Computed values

formula & system & functional & remark & hydrostatic strain-induced shift in formation energy for charge state q = -1 at ΔV/V = -1.5%, with E$_F$ at the valence band maximum [meV] & hydrostatic strain-induced shift in formation energy for charge state q = -1 at ΔV/V = +1.5%, with E$_F$ at the valence band maximum [meV] & change in defect formation energy at -2% biaxial strain in the (001) plane for charge state -1, with the Fermi level at the VBM [meV] & change in defect formation energy at +2% biaxial strain in the (001) plane for charge state -1, with the Fermi level at the VBM [meV] & strain-induced shift in formation energy for charge state q = -1 with E$_F$ at the valence band maximum, uniaxial stress along [100], ε = -1% [meV] & strain-induced shift in formation energy for charge state q = -1 with E$_F$ at the valence band maximum, uniaxial stress along [100], ε = +1% [meV] \\
\hline
monoclinic HfO$_2$ & complex of Al replacing Hf and S replacing O, in its lowest form at each charge & HSE06 & not checked against measurements & 210 & -197 & 88 & -187 & 71 & -71 \\